In1 O5 Sr1 Ta1 [C2/c] | r²SCAN | static dielectric constant 65.2
olivine-type Mg2SnS4 | r²SCAN | static dielectric constant 10.2
Be1 Cd1 Te2 [Pmc21] | r²SCAN and r²SCAN+rVV10 | static dielectric constant 9.6
B1 Li3 O3 [P21/c] | r²SCAN | static dielectric constant 6.7 [experimental value: static permittivity = 5 (ceramic, microwave frequency)]
Ca1 Hf1 S6 Sc2 [R3] | r²SCAN | static dielectric constant 19.7
Al2 Ge2 O8 Sr1 [P-3] | r²SCAN | static dielectric constant 6.8
CuAl2Cr3Se8 [R3m] | r²SCAN and PBEsol+U | static dielectric constant 14.8
Mg4 N4 Ti1 [P-1] | r²SCAN | static dielectric constant 12.3
Sr2Zn2O2SeS [P3m1] | r²SCAN | static dielectric constant 10.3
sternbergite (AgFe2S3) | r²SCAN and HSE06 | static dielectric constant 10.3
Ag3 Au1 F12 [P-1] | PBEsol+U | static dielectric constant 7.3
Li4 N3 Ta1 [Ibca] | r²SCAN | static dielectric constant 10.0
Cs2 Hf1 I6 [Fm-3m] | r²SCAN and r²SCAN+rVV10 | static dielectric constant 7.3
Nb3Cl8 [P-3m1] | r²SCAN+rVV10 and HSE06 | static dielectric constant 7.8
PbAl2S4 [Cccm] | r²SCAN | static dielectric constant 35.6
Gd2 O11 Te4 [C2/c] | r²SCAN and HSE06 | static dielectric constant 21.7